First-principles data

SrCa2P in R-3m, no. 166 | r2SCAN+rVV10 | ρλ product along the least favorable axis: 78.5 ×10⁻¹⁶ Ω m² | current spin polarisation P: -13 %
Rb3As2Cl9 in P-3m1, no. 164 | r2SCAN+rVV10 | electron effective mass m*: 0.54 mₑ